{"formula": "WSi₂ (tungsten disilicide)", "sg": "I4/mmm", "case": "Au impurity, Δμ_i ≤ 0 and vacancy E_f ≥ 0 as the only bounds on the rich limits, no limits from other compounds", "xc": "optB86b-vdW on r2SCAN geometries", "remark": "the same calculation in r2SCAN missed its lab check; may not be converged with the cell's size; this route is in doubt", "equilibrium activation energy Q for diffusion via W vacancies in the W-rich limit, measured from its lowest-energy site [eV]": 10.70, "activation energy for Si-vacancy-mediated diffusion at equilibrium under W-rich conditions, referenced to the most stable site [eV]": 2.26, "activation energy for W-vacancy-mediated diffusion at equilibrium under Si-rich conditions, referenced to the most stable site [eV]": 8.40, "equilibrium activation energy Q for diffusion via Si vacancies in the Si-rich limit, measured from its lowest-energy site [eV]": 2.72}
{"formula": "Pd₉Zr₅P₇", "sg": "Amm2", "case": "r2SCAN cell and atomic positions, with b > c > a", "xc": "LAK", "mean Fermi velocity v_F [×10⁵ m/s]": 2.33}
{"formula": "hexafluorobutadiene adsorbed on bare Ti(0001)", "case": "molecular adsorption, coverage 0.84 nm⁻²", "xc": "r2SCAN+rVV10", "remark": "the slab's magnetism is unchecked; the slab's magnetism is probably much exaggerated; at best metastable, as a reacted form is lower in r2SCAN+rVV10; some Bader basins are ill defined", "Bader charge on the adsorbate (net, positive for electron loss) [e]": -0.18}
{"formula": "B_Co in FM Co(0001) (site depth 4.0 Å)", "xc": "rev-vdW-DF2", "remark": "this method missed its lab check on pure metals", "incorporation energy of B in place of Co (B supplied by gaseous BH₃ minus 3/2 H₂, removed atom added to the ferromagnetic Co crystal) [eV]": -0.15}
{"formula": "amorphous InGaZnO₄", "case": "H atom (of a hydroxyl; nearest O at 0.969 and 2.18 Å; its O has Ga at 1.95 Å (which has 4 O), In at 2.24 Å (6 O), In at 2.57 Å (5 O)) at interstitial H (charge +1; as a hydroxyl; nearest metals Ga at 2.5 Å, In at 2.6 Å, In at 2.8 Å, Zn at 2.8 Å and Ga at 2.8 Å)", "xc": "HSE06 on r2SCAN geometries", "remark": "such values missed their lab check, which had only other elements; a learned potential made the glass", "nuclear quadrupole coupling constant C_Q of ²H [MHz]": 0.291, "EFG asymmetry parameter η": 0.03}
{"formula": "bare TiN(100) versus amorphous SiO2 with 4.1 OH per nm²", "case": "initial uptake of (2,4-dimethylpentadienyl)(ethylcyclopentadienyl)ruthenium after the inhibitor aniline (100 Pa; a layer with a one-molecule gap in each cell wherever it stays), precursor at 10 Pa", "xc": "transition-state theory on optB88-vdW//r2SCAN+rVV10 (no better than guessing on published processes)", "remark": "r2SCAN+rVV10 missed its lab check on sticking probabilities; first steps on ideal surfaces, not a film's selectivity; one patch of a glass that a learned potential made; the limits are for a further step that takes 1 s or no time; the slab has a lower form; this approach missed its lab check on selectivity; uptake on SiO2 is rough; uptake on TiN(100) is rough", "lower limit of log10 of the uptake rate on TiN(100) over that on SiO₂ at 150 °C": -45.0, "upper limit of the base-10 logarithm of the uptake rate on TiN(100) relative to SiO₂ at 150 °C": -40.8}
{"formula": "ScCpCl adsorbed on Al/Sc-terminated Al3Sc(111)", "xc": "rev-vdW-DF2", "nearest-neighbour Sc_ads–Al_surf distance [Å]": 2.83, "shortest bond from adsorbate Sc to surface Sc [Å]": 3.62, "nearest-neighbour Cl_ads–Sc_surf distance [Å]": 2.55, "longest Sc-C bond length in the adsorbate [Å]": 2.48, "C-C bond length of the adsorbed species [Å]": 1.42, "adsorbate Sc–Cl bond length [Å]": 2.50}
{"formula": "wurtzite-type Al₀.₆₇Sc₀.₃₃N with magnesium substituted on 8.33% and hafnium on 8.33% of the cation sites", "case": "stress-free, Al₂₄Sc₁₆Hf₄Mg₄N₄₈ SQS supercell, one configuration", "xc": "r2SCAN", "clamped static relative permittivity perpendicular to the c axis": 9.84, "static dielectric constant along c at fixed strain": 15.43}